Ge3NbO9Rb (P-6c2, #188) | r²SCAN+rVV10 | density: 4.11 g/cm³ | energy above competing phases: 36 meV/atom | cohesive energy: 5.43 eV/atom
H2InLu2 (I4/mmm, #139) | r²SCAN | resistivity at 300 K of a square wire 8 nm wide in r2SCAN: 27.2 μΩ cm
CCuN (R3m, #160) | r²SCAN+D4 | density: 3.27 g/cm³ | energy above competing phases: 383 meV/atom [experimental value: CCuN (monoclinic): density = 2.92 g/cm³]
Th2SnPo (R-3m) | linear response in r²SCAN | electron-phonon coupling λ in r2SCAN: 0.30